Crystal & Symmetry & Method & Remark & Result \\
\hline
RbTaO3 & R3m & HSE06 & - & calculated smallest direct gap 4.51 eV \\
PrGaO3 & Pnma & HSE06 & 4f levels left out & calculated smallest direct gap 5.57 eV \\
BaCu2O2 & No. 69 & HSE06 & - & calculated smallest direct gap 1.77 eV; ρ 6.51 g cm⁻³; energy above the convex hull of competing phases 161 meV per atom \\
BePO2N & No. 9 & HSE06 & - & calculated smallest direct gap 8.18 eV \\